First-principles data

When Ba2Zr7O16 (space group R-3, No. 148) is calculated with r2SCAN+rVV10, the modulus of rigidity (G) is 88 GPa and the elastic modulus (E) is 229 GPa.
We ran r2SCAN meta-GGA on the (111) surface of La3Au3Bi4 (space group I-43d, No. 220) and found that its E_surf is 0.87 J/m².